Calculated properties

Compound	Space group	Theory	Remark	Mg₂InBi–Cd₂InBi mixing energy (P4/mmm endmembers as reference) [meV/atom]
orthorhombic MgCdInBi intermetallic	#47	HSE06	doubtful	-19.43